Computed values

When a Zn atom (bonded to 4 O; 3.99 Å from the defect) at interstitial H (charge -1; as a hydroxyl; nearest metals Zn at 2.5 Å, Ga at 2.7 Å, Ga at 2.8 Å, Zn at 2.8 Å and In at 2.9 Å) in amorphous InGaZnO4 generated with a cooling rate of 3 K/ps is calculated with DFT (r2SCAN) (remark: such values missed their lab check; a learned potential made the glass; metals trap two of the electrons, and in HSE06 such forms are almost never as stable as charge +1), the ⁶⁷Zn quadrupole coupling C_Q (eQV_zz/h) is -18.3 MHz and the EFG asymmetry parameter η is 0.10.